r2SCAN meta-GGA run on AgGaS2 [P3m1, no. 156] finished: highest zone-center phonon frequency of the computed cell = 367.1 cm⁻¹
r2SCAN meta-GGA run on K2ScInCl6 [R-3, no. 148] finished: highest zone-center phonon frequency of the computed cell = 274.9 cm⁻¹
HSE06 hybrid DFT run on NaSr2O6I [Fm-3m] finished: highest zone-center phonon frequency of the computed cell = 797.9 cm⁻¹
r2SCAN meta-GGA run on anatase-type SnO2 finished: highest zone-center phonon frequency of the computed cell = 748.4 cm⁻¹
HSE06 hybrid DFT run on half-Heusler HfRhAs [F-43m, no. 216] finished: highest zone-center phonon frequency of the computed cell = 219.2 cm⁻¹
DFT (PBEsol) run on PbSn3Se3S [Amm2, no. 38] finished: highest zone-center phonon frequency of the computed cell = 181.4 cm⁻¹
DFT (PBEsol) run on Ba2NiN2 [Fmmm] (remark: doubtful: it relaxed to a cell whose proportions differ from the given one's by over 8%) finished: highest zone-center phonon frequency of the computed cell = 722.1 cm⁻¹, largest on-site spin moment = 0.932 Bohr magnetons
DFT (PBEsol) run on CsGaSe2 [C2/c, no. 15] finished: highest zone-center phonon frequency of the computed cell = 283.0 cm⁻¹